1. a 4-atom Zn cluster on TiN(111), with a full layer of NH in the places of the next N, lowest form found, unreacted with the surface: r²SCAN+rVV10 (remark: this method missed its lab check; includes a change of depth between the clusters; an idealized termination) energy to detach one atom as an isolated adatom 0.95 eV, energy to split into adsorbed clusters of 2 and 2 atoms 1.29 eV
2. 6-atom iron cluster supported on bare β-Si3N4(0001), lowest form found, unreacted with the surface: rev-vdW-DF2 (remark: the same calculation in r2SCAN+rVV10 missed its lab check; an atom lies within the surface; its magnetic state differs between methods; the surface is metastable, as it has a lower form; the flat form isn't level) energy to detach one atom as an isolated adatom -0.30 eV
3. a 6-atom Zn cluster on α-cristobalite SiO2(101) with 4.9 single silanols per nm², lowest form found, unreacted with the surface: GGA-PBEsol (remark: the same calculation in r2SCAN+rVV10 missed its lab check; a larger cell may hold a lower, longer shape) energy to detach one atom as an isolated adatom 0.33 eV
4. Sn_4 cluster on the bare TiSi2(001) surface of the C54 phase, lowest form found, unreacted with the surface: RPBE (remark: the same calculation in r2SCAN+rVV10 missed its lab check; rests on an intact structure that is metastable against reacting with the surface; the thin slab distorts; the surface is metastable, as it has a lower form) energy to detach one atom as an isolated adatom -0.08 eV